Q: What does optB88-vdW give for pyrite-type PdSe<sub>2</sub> (remark: doubtful: it includes the strain energy of another functional's geometry)?
A: The E<sub>f</sub> is -0.2 eV per atom.

Q: What does GW (G0W0 from PBE) give for MgCdHgTe3 in P3m1?
A: The calculated energy band gap is 0.8 eV.